{"formula": "silicon", "case": "defect pair of Ga at a substitutional site and N at a substitutional site, charge 0, C3v symmetry", "xc": "DFT (r2SCAN)", "mean distance from N to 3 Si neighbours (for the defect's N, 64-site cell, one k-point) [Å]": 1.880, "net spin moment [μB]": 0}
{"formula": "4H-silicon carbide", "case": "defect pair of a Cl substitutional on C and a N substitutional on C, 4H polytype, charge +2, C1 symmetry", "xc": "DFT (r2SCAN)", "mean distance from N to 3 Si neighbours (for the defect's N) [Å]": 1.770, "net spin moment [μB]": 0}